Calculated properties

Calculations on an O atom (bonded to 2 In and 1 Ga; 2.49 Å from the defect) at an O vacancy holding one H (charge +1; as H on metal; the missing O was bonded to 2 In and 2 Ga; nearest metals In at 2.2 Å, Ga at 2.4 Å, Ga at 2.4 Å, In at 2.8 Å and Ga at 3.4 Å) in amorphous In-Ga oxide (In:Ga = 1:1) with HSE06 on r2SCAN geometries (remark: such values missed their lab check; a learned potential made the glass) yield a quadrupole coupling C_Q of ¹⁷O of 5.56 MHz. Calculations on an O atom (bonded to 1 In, 1 Ga and 1 Zn; to 1 In, 1 Ga and 2 Zn without the defect; 2.42 Å from the defect) at an O vacancy holding one H (charge +1; as H on metal; the missing O was bonded to 3 In and 1 Ga; nearest metals In at 2.2 Å, Ga at 2.3 Å, In at 2.3 Å, In at 2.7 Å and Ga at 3.6 Å) in amorphous InGaZnO$_4$ (a-InGaZnO$_4$) with HSE06 on r2SCAN geometries (remark: such values missed their lab check; a learned potential made the glass) yield a quadrupole coupling C_Q of ¹⁷O of 5.51 MHz. With HSE06 on r2SCAN geometries, we obtain for an O atom (bonded to 3 Ga; 3.18 Å from the defect) at an O vacancy holding one H (charge -1; as H on metal; the missing O was bonded to 3 Ga; nearest metals Ga at 1.3 Å, Ga at 1.6 Å, Ga at 2.6 Å, Ga at 3.5 Å and Ga at 3.5 Å) in amorphous Ga$_2$O$_3$ (a-Ga$_2$O$_3$) (remark: such values missed their lab check; a learned potential made the glass; metals trap two of the electrons, and in HSE06 such forms are almost never as stable as charge +1; the sign means little, as η is near 1) a quadrupole coupling C_Q of ¹⁷O of 5.26 MHz. With LAK on r2SCAN geometries, we obtain for an O atom (bonded to 2 In and 1 Ga at 1.87 to 2.10 Å) in a-InGaZnO (In:Ga:Zn = 2:1:1) (defect-free quenched configuration #6) (remark: such values missed their lab check; a learned potential made the glass) a quadrupole coupling C_Q of ¹⁷O of 4.36 MHz. With r²SCAN, we obtain for an O atom (bonded to 1 In and 2 Zn; to 1 In and 3 Zn without the defect; 2.87 Å from the defect) at interstitial H (charge -1; as H on metal; nearest metals Zn at 1.6 Å, In at 2.1 Å, Zn at 2.5 Å, Ga at 2.5 Å and Zn at 3.2 Å) in a-InGaZnO (In:Ga:Zn = 2:1:2) (remark: such values missed their lab check; a learned potential made the glass; usually not the lowest form at this charge; includes a lasting rearrangement of the glass; the sign means little, as η is near 1) a quadrupole coupling C_Q of ¹⁷O of -2.79 MHz and a field-gradient asymmetry η of 0.90. Calculations on an O atom (bonded to 3 In; 3.43 Å from the defect) at an O vacancy (charge +2; the missing O was bonded to 3 In and 1 Zn; nearest metals In at 2.4 Å, In at 2.5 Å, In at 2.6 Å, Zn at 2.8 Å and In at 3.5 Å) in a-InGaZnO (In:Ga:Zn = 3:1:2) with r²SCAN (remark: such values missed their lab check; a learned potential made the glass) yield a quadrupole coupling C_Q of ¹⁷O of 5.92 MHz and a field-gradient asymmetry η of 0.19. With r²SCAN, we obtain for an O atom (bonded to 1 In and 3 Zn at 1.96 to 2.19 Å) in a-InGaZnO (In:Ga:Zn = 1:1:4) (defect-free quenched configuration #3) (remark: such values missed their lab check; a learned potential made the glass) a quadrupole coupling C_Q of ¹⁷O of -2.84 MHz and a field-gradient asymmetry η of 0.46. With HSE06 on r2SCAN geometries, we obtain for an O atom (bonded to 3 In; to 4 In without the defect; 2.99 Å from the defect) at interstitial H (charge -1; as a hydroxyl; nearest metals Ga at 2.4 Å, Ga at 2.6 Å, Zn at 2.6 Å, In at 2.7 Å and In at 2.8 Å) in a-InGaZnO (In:Ga:Zn = 5:1:3) (remark: such values missed their lab check; a learned potential made the glass; it may ionize in a larger cell; metals trap two of the electrons, and in HSE06 such forms are almost never as stable as charge +1; includes a lasting rearrangement of the glass) a quadrupole coupling C_Q of ¹⁷O of 6.42 MHz. Calculations on an O atom (bonded to 2 In and 1 Ga; 3.54 Å from the defect) at an O vacancy (charge 0; the missing O was bonded to 1 In and 2 Ga; nearest metals Ga at 2.0 Å, In at 2.0 Å, Ga at 2.7 Å, Ga at 3.2 Å and In at 3.5 Å) in amorphous oxide of In and Ga in the atomic ratio 3:1 with HSE06 on r2SCAN geometries (remark: such values missed their lab check; a learned potential made the glass) yield a quadrupole coupling C_Q of ¹⁷O of 5.37 MHz. Calculations on an O atom (bonded to 4 In at 2.11 to 2.21 Å) (the lower in coupling of 2 such) in amorphous In$_2$O$_3$ (a-In$_2$O$_3$) (defect-free quenched configuration #2) with LAK on r2SCAN geometries (remark: such values missed their lab check; a learned potential made the glass; the sign means little, as η is near 1) yield a quadrupole coupling C_Q of ¹⁷O of -1.26 MHz. Calculations on an O atom (bonded to 2 In and 2 Zn; 3.28 Å from the defect) at an O vacancy holding one H (charge +1; as H on metal; the missing O was bonded to 1 In, 2 Ga and 1 Zn; nearest metals Zn at 1.9 Å, In at 2.0 Å, Ga at 2.4 Å, Ga at 2.9 Å and Ga at 3.2 Å) in a-InGaZnO (In:Ga:Zn = 1:2:1) with r²SCAN (remark: such values missed their lab check; a learned potential made the glass; includes a lasting rearrangement of the glass) yield a quadrupole coupling C_Q of ¹⁷O of -2.44 MHz and a field-gradient asymmetry η of 0.59. Calculations on an O atom (bonded to 1 In and 2 Ga at 1.82 to 2.20 Å) in a-InGaZnO (In:Ga:Zn = 4:2:3) (defect-free quenched configuration #3) with HSE06 on r2SCAN geometries (remark: such values missed their lab check; a learned potential made the glass) yield a quadrupole coupling C_Q of ¹⁷O of 5.32 MHz. Calculations on an O atom (bonded to 3 In; 3.19 Å from the defect) at interstitial H (charge -1; as a hydroxyl; nearest metals Zn at 2.5 Å, In at 2.6 Å, In at 2.7 Å, In at 3.4 Å and In at 3.6 Å) in a-InGaZnO (In:Ga:Zn = 10:1:1) with LAK on r2SCAN geometries (remark: such values missed their lab check; a learned potential made the glass; it may ionize in a larger cell; metals trap two of the electrons, and in HSE06 such forms are almost never as stable as charge +1; includes a lasting rearrangement of the glass) yield a quadrupole coupling C_Q of ¹⁷O of 4.39 MHz. With r²SCAN, we obtain for an O atom (bonded to 2 In and 1 Zn; 2.36 Å from the defect) at an O vacancy (charge 0; the missing O was bonded to 3 In; nearest metals In at 1.3 Å, In at 2.2 Å, In at 3.0 Å, Zn at 3.3 Å and In at 3.3 Å) in amorphous In-Ga-Zn oxide (In:Ga:Zn = 5:1:6) (remark: such values missed their lab check; a learned potential made the glass; includes a lasting rearrangement of the glass) a quadrupole coupling C_Q of ¹⁷O of 4.97 MHz and a field-gradient asymmetry η of 0.56. Calculations on an O atom (bonded to 1 In and 3 Ga; 2.47 Å from the defect) at an O vacancy (charge 0; the missing O was bonded to 1 In and 3 Ga; nearest metals In at 1.8 Å, Ga at 1.9 Å, Ga at 2.3 Å, Ga at 2.3 Å and Ga at 3.2 Å) in amorphous In-Ga oxide (In:Ga = 1:2) with HSE06 on r2SCAN geometries (remark: such values missed their lab check; a learned potential made the glass) yield a quadrupole coupling C_Q of ¹⁷O of 2.85 MHz. With HSE06 on r2SCAN geometries, we obtain for an O atom (bonded to 2 In and 1 Ga at 1.81 to 2.20 Å) in a-InGaZnO (In:Ga:Zn = 4:1:1) (defect-free quenched configuration #3) (remark: such values missed their lab check; a learned potential made the glass) a quadrupole coupling C_Q of ¹⁷O of -3.69 MHz.